Simulation summary

cubic lead zirconium oxide by RPBE -> min. optical phonon freq. at Γ (imag. as negative) -111.1 cm^-1
ZrSnSe4, 2D form, biaxially strained in plane by +3% by PET-OMat-S+D3(BJ) (machine-learned potential) -> min. optical phonon freq. at Γ (imag. as negative) 17.98 cm^-1
wurtzite indium(III) antimonide by PET-OMat-S (machine-learned potential) -> min. optical phonon freq. at Γ (imag. as negative) 30.61 cm^-1
monoclinic indium(II) selenide, at a pressure of 0.5 GPa by PET-OMat-S+D3(BJ) (machine-learned potential) -> min. optical phonon freq. at Γ (imag. as negative) 17.71 cm^-1
Cu2SeTe (P-6m2, hexagonal), +1.6% [0001] uniaxial strain by DFT (LDA) -> min. optical phonon freq. at Γ (imag. as negative) 98.81 cm^-1
Al4TeSeS2 (P3m1, trigonal) by PET-OMat-S+D3(BJ) (machine-learned potential) -> min. optical phonon freq. at Γ (imag. as negative) 15.07 cm^-1
GeSi3 (P3m1, trigonal), keeping the SnSi3 lattice by DFT-r2SCAN -> min. optical phonon freq. at Γ (imag. as negative) 74.27 cm^-1
ZrSi4C5 (R3m, rhombohedral) by PET-OMat-S (machine-learned potential) -> min. optical phonon freq. at Γ (imag. as negative) 52.19 cm^-1
SnGeO4 (Cmmm), +1.6% uniaxial strain along [100], other dimensions held by rigid-ion Morse (force field) -> min. optical phonon freq. at Γ (imag. as negative) 168.0 cm^-1
La2LuAlO6 (R-3, rhombohedral) by SevenNet-0+D3(BJ) (machine-learned potential) -> min. optical phonon freq. at Γ (imag. as negative) 67.75 cm^-1
low quartz (silicon dioxide), (0001) biaxial strain, ε_∥ = +2%, ε_⊥ = 0 by PET-OMAD-S+D3(BJ) (machine-learned potential) -> min. optical phonon freq. at Γ (imag. as negative) 122.8 cm^-1
Mg3Ir (P63/mmc, hexagonal) by PET-OMAD-S (machine-learned potential) -> min. optical phonon freq. at Γ (imag. as negative) -34.60 cm^-1
LiC6 (P6/mmm), +3% biaxial strain in the (0001) plane by WC -> min. optical phonon freq. at Γ (imag. as negative) 206.4 cm^-1
In2GaAlAs4 (Pmm2, orthorhombic) by PET-OMAD-S (machine-learned potential) -> min. optical phonon freq. at Γ (imag. as negative) 49.39 cm^-1
Ni5Te8 (C2/m, monoclinic) by PET-OMat-S (machine-learned potential) -> min. optical phonon freq. at Γ (imag. as negative) 57.41 cm^-1
YNbO4 (P21/c) by PET-OMat-S (machine-learned potential) -> min. optical phonon freq. at Γ (imag. as negative) -153.6 cm^-1
CoSnSb2 (R3m, rhombohedral) by DFT-PBEsol -> min. optical phonon freq. at Γ (imag. as negative) 26.46 cm^-1
2H-carborundum (P63mc, hexagonal), (0001)-plane biaxial strain: -1.5% by DFT-PBE -> min. optical phonon freq. at Γ (imag. as negative) 254.8 cm^-1
ferroelectric sodium nitrite by CHGNet 0.3.0 (machine-learned potential) (remark: doubtful: it relaxed to a cell whose proportions differ from the given one's by over 8%) -> min. optical phonon freq. at Γ (imag. as negative) 49.20 cm^-1
ZrMoCN (R3m, rhombohedral) by SevenNet-0 (machine-learned potential) -> min. optical phonon freq. at Γ (imag. as negative) 101.4 cm^-1
wurtzite GaAs (P63mc), +2.4% biaxial strain in the (0001) plane by GFN1-xTB (tight binding) -> min. optical phonon freq. at Γ (imag. as negative) 48.57 cm^-1
W2MoSi6 (C222), +2.4% biaxial strain in the (100) plane, other dimensions held by DFT-PBEsol -> min. optical phonon freq. at Γ (imag. as negative) 141.2 cm^-1
ε-cobalt monosilicide, (001)-plane biaxial strain: +1% by DFT-PBE -> min. optical phonon freq. at Γ (imag. as negative) 179.5 cm^-1
WMoS2Te2 (P-6m2, hexagonal) by DFT (LDA) -> min. optical phonon freq. at Γ (imag. as negative) 34.22 cm^-1
HfZr3O8 (P-42m, tetragonal), (110)-plane biaxial strain: -2% by DFT-PBEsol (remark: doubtful) -> min. optical phonon freq. at Γ (imag. as negative) 54.90 cm^-1
K2IBr (P4/mmm) by r²SCAN+D4 -> min. optical phonon freq. at Γ (imag. as negative) 46.14 cm^-1
CrFeZnGa (P4mm) by SevenNet-0 (machine-learned potential) -> min. optical phonon freq. at Γ (imag. as negative) 131.4 cm^-1
ScTaO4 (P-1), +0.5% uniaxial strain along [100] by DFT-PBEsol -> min. optical phonon freq. at Γ (imag. as negative) 126.6 cm^-1, mean high-frequency relative permittivity 5.468, n_∞ (orientational average) 2.338
Ge3Zn5O8 (Pm, monoclinic) by MACE-MPA-0+D3(BJ) (machine-learned potential) -> min. optical phonon freq. at Γ (imag. as negative) 30.18 cm^-1
Sn3Bi2 (P-3m1, trigonal), keeping the Pb3Bi2 lattice by DFT-PBEsol -> min. optical phonon freq. at Γ (imag. as negative) 34.91 cm^-1
TaNbP2 (Imm2, orthorhombic), +0.5% [100] uniaxial strain by MACE-MPA-0 (machine-learned potential) -> min. optical phonon freq. at Γ (imag. as negative) 121.2 cm^-1
BaPtSi3 (I4mm, tetragonal) by PET-MAD-S 1.6 (machine-learned potential) -> min. optical phonon freq. at Γ (imag. as negative) 114.8 cm^-1